Calculated properties

Within ωB97M-V/C-PCM//B3LYP-D4, the aqueous cleavage of the Si-O bond of Si(CH3)(OH)2-OSiH3 (a cluster model of a low-k organosilicate) by F⁻ (4 further explicit waters, etchant at 1 mol/L, associative path) (remark: this method missed its lab check) is found to have an overall free-energy barrier ΔG‡ (25 °C, largest climb from the reactants or any earlier minimum) of 57.8 kJ/mol and a log10(k_Eyring/s⁻¹) per bond at 25 °C with 1 mol/L etchant of 2.7. the aqueous cleavage of the Ge-O bond of Ge(OH)F2-OSiH3 (a cluster model of SiGe's oxide) by H2O2 (keeping its O-O bond) (3 further explicit waters, etchant at 1 mol/L, associative path) was studied in ωB97M-V/SMD//B3LYP-D4 (remark: this method missed its lab check; another of the molecules may react from a side branch more easily), where its overall free-energy barrier ΔG‡ (25 °C, largest climb from the reactants or any earlier minimum, even an off-pathway one) equals 33.7 kJ/mol, its log10(k_Eyring/s⁻¹) per bond at 25 °C with 1 mol/L etchant equals 6.9 and its base-10 logarithm of the second-order rate constant per bond in L/(mol·s) from the Eyring equation at 25 °C and infinite dilution equals 7.2. the aqueous cleavage of the Ga-N bond of [Ga(OH)3-NH2]⁻ (a cluster model of GaN in an alkali) by F⁻ (with 3 extra explicit water molecules and 1 M etchant, route where the new group first attaches to the metal) was studied in LC-ωPBE-D3(BJ)/SMD//B3LYP-D4 (remark: this method missed its lab check; continuum solvation is poor at so high a charge; the metal has fewer neighbors than in many solids, so may react far more easily than its film; the metal may hold too few waters; ωB97M-V's barriers on metals are below measured ones), where its overall free-energy barrier ΔG‡ (25 °C, largest climb from the reactants or any earlier minimum) equals 54.1 kJ/mol and its log10(k_Eyring/s⁻¹) per bond at 25 °C with 1 mol/L etchant equals 3.3. Within ωB97M-V/C-PCM//B3LYP-D4, the aqueous-phase hydrolysis of the Ge-Si linkage by water in the GeH2(SiH3)-SiH3 cluster representing SiGe (2 additional explicit water molecules, pure water, direct pathway without an adduct) (remark: this method missed its lab check; ωB97M-V's barriers for Ge and SiGe are far above those from measured etch rates) is found to have an overall free-energy barrier ΔG‡ (25 °C, largest climb from the reactants or any earlier minimum) of 216.2 kJ/mol and a decadic logarithm of the Eyring–Polanyi rate per bond in s⁻¹ at 25 °C in neat water of -25.1. Within r2SCAN-D4/SMD//B3LYP-D4, aqueous F⁻ attack on the Si-H bond of Si(SiH3)(OH)2-H, a cluster model of silicon, in the presence of NH4⁺ (3 extra explicit H2O, [preassociated etchant] = 1 M, associative mechanism) (remark: this method missed its lab check) is found to have an overall free-energy barrier ΔG‡ (25 °C, largest climb from the reactants or any earlier minimum) of 41.5 kJ/mol and a log10 of the reaction rate per bond in 1/s from the Eyring equation at 25 °C with the preassociated etchant complex at 1 M of 5.5. the aqueous cleavage of the Si-C bond of SiF3-CH=CH2 (a cluster model of a low-k film, as made or after a plasma) by F⁻ (explicit solvation by 3 further H2O, 1 mol dm⁻³ etchant, associative mechanism as an alternative to the lowest route found) was studied in ωB97M-V/C-PCM//B3LYP-D4 (remark: this method missed its lab check; rough, as a constrained structure stands in for a saddle), where its overall free-energy barrier ΔG‡ (25 °C, largest climb from the reactants or any earlier minimum) equals 118.1 kJ/mol. the aqueous cleavage of the Si-H bond of SiH-H on an edge of a ten-atom cage cut from silicon and capped with H, as on a (100) face (a cluster model of silicon) by HF2⁻ (3 further explicit waters, etchant at 1 mol/L, associative path) was studied in PBE0-D3(BJ)/SMD//B3LYP-D4 (remark: this method missed its lab check), where its overall free-energy barrier ΔG‡ (25 °C, largest climb from the reactants or any earlier minimum) equals 86.8 kJ/mol and its log10(k_Eyring/s⁻¹) per bond at 25 °C with 1 mol/L etchant equals -2.4. Within LC-ωPBE-D3(BJ)/SMD//B3LYP-D4, the aqueous cleavage of the Si-Si bond of Si(NH2)3-SiH3 (a cluster model of silicon-rich nitride) by water (extra explicit H2O: 3, medium: pure water, mechanism: associative) (remark: this method missed its lab check) is found to have an overall free-energy barrier ΔG‡ (25 °C, largest climb from the reactants or any earlier minimum) of 82.4 kJ/mol and a decadic logarithm of the Eyring–Polanyi rate per bond in s⁻¹ at 25 °C in neat water of -1.6. the aqueous cleavage of the Si-P bond of Si(OH)3-PH2 (a cluster model of phosphorus-doped silicon) by HF (associative pathway, 3 additional explicit waters, etchant concentration 1 mol/L) was studied in LC-ωPBE-D3(BJ)/SMD//B3LYP-D4 (remark: this method missed its lab check), where its overall free-energy barrier ΔG‡ (25 °C, largest climb from the reactants or any earlier minimum) equals 61.1 kJ/mol and its log10(k_Eyring/s⁻¹) per bond at 25 °C with 1 mol/L etchant equals 2.1. Within PBE0-D3(BJ)/SMD//B3LYP-D4, H3PO4-assisted hydrolysis of the Si–O bond in the SiO2 cluster model Si(OH)3-OSi(OSiH3)3 in aqueous solution (associative pathway, 3 additional explicit waters, etchant concentration 1 mol/L) (remark: this method missed its lab check) is found to have an overall free-energy barrier ΔG‡ (25 °C, largest climb from the reactants or any earlier minimum) of 65.6 kJ/mol and a log10(k_Eyring/s⁻¹) per bond at 25 °C with 1 mol/L etchant of 1.3. Within LC-ωPBE-D3(BJ)/SMD//B3LYP-D4, the aqueous cleavage of the Si-Si bond of SiF2-Si on an edge of a ten-atom cage cut from silicon and capped with H, as on a (100) face (a cluster model of silicon) by acid hydrolysis with H3O⁺ (3 further explicit waters, etchant at 1 mol/L, a second alternative to the lowest path found, direct path with no adduct) (remark: this method missed its lab check; probably too high, as the hydronium must stay beside the bond) is found to have an overall free-energy barrier ΔG‡ (25 °C, largest climb from the reactants or any earlier minimum) of 154.6 kJ/mol. the aqueous cleavage of the Ge-Si bond of GeH2-Si on an edge of a ten-atom cage cut from silicon and capped with H, as on a (100) face, with Si elsewhere (a cluster model of SiGe) by OH⁻ (3 additional explicit water molecules, 1 M etchant, direct pathway without adduct formation) was studied in LC-ωPBE-D3(BJ)/SMD//B3LYP-D4 (remark: this method missed its lab check; ωB97M-V's barriers for Ge and SiGe are far above those from measured etch rates), where its overall free-energy barrier ΔG‡ (25 °C, largest climb from the reactants or any earlier minimum) equals 131.5 kJ/mol and its log10(k_Eyring/s⁻¹) per bond at 25 °C with 1 mol/L etchant equals -10.2.